compound & space group & system & functional & principal ¹⁷O hyperfine value (smallest in size) [MHz] & principal ¹⁷O hyperfine value (middle in size) [MHz] & principal ¹⁷O hyperfine value (largest in size) [MHz] & core-polarization part of the isotropic ¹⁷O hyperfine coupling [MHz] \\
\hline
alpha-quartz SiO2 & P3221 & B on Si's site next to N on O's site, charge -1, spin 1/2, about C1 symmetry, nucleus: O with 2 Si at 1.60 to 1.63 Å, 2.73 Å from the atom with the most spin, the higher in isotropic coupling's size of 2 such & HSE06 & -0.16 & -0.31 & -15.5 & 3.88 \\